Simulation summary

Calculations on the reaction O-In(NMe2)2* + NH3 → O-In(NH2)(NMe2)* + HNMe2 (co-reactant's ligand exchange; following O-H* + In(NMe2)3 → O-In(NMe2)2* + HNMe2; the grafted In is bonded to one O and one OH of the surface) on α-cristobalite SiO2(101) with 4.9 single silanols per nm² (1.63 nm² cell) with r²SCAN+rVV10 (remark: the saddle covers only a later part of the step; the starting surface has a lower form) yield a zero-point correction to the activation barrier (from the adsorbed state) of -0.06 eV and a zero-point correction to the transition-state energy (relative to the separated reactants) of 0.05 eV.